Calculated properties

When Sc6Sn2SiTe3 [C2/m] (at 2 GPa) is calculated with r²SCAN, the volume is 24.2 Å³ per atom.

We ran BEEF-vdW on ordered Ba2NBr0.5I0.5 [R-3m] and found that its volume is 31.6 Å³ per atom.